First-principles data

| crystal | space group | system | functional | energy relative to the unstrained cell [meV/atom] | mean in-plane stress, positive in tension [GPa] |
|---|---|---|---|---|---|
| Ge1 Ni2 Si1 | Pmn21, orthorhombic | biaxially strained by +2% in the (001) plane | PET-OMat-S (machine-learned potential) | 6.351 | 3.825 |